DFT results

compound & system & theory & remark & ground-state IAO charge of S [e] \\
\hline
HfO2 (amorphous) on WS2 (monolayer) & S atom (bonded to 3 W at 2.36 to 2.38 Å; 3.2 Å from the defect's centre; 1.4 Å into the monolayer WS2 from the other interface) at an S vacancy (charge -1; spin moment 1 μB; 1.5 Å into the monolayer WS2 from the interface) in a stack & HSE06 on HSE06+D3(BJ) geometries & one small model of the interface & -0.18 \\